Calculated properties

Formula  Symmetry  System  Theory  Formation energy of a 5 nm particle, from slabs that a learned potential relaxed and DFT didn't [eV per atom]
LiNb8B3O8  P-3m1  face: (0 0 1)  r2SCAN, with faces that a learned potential relaxed and DFT didn't  -1.688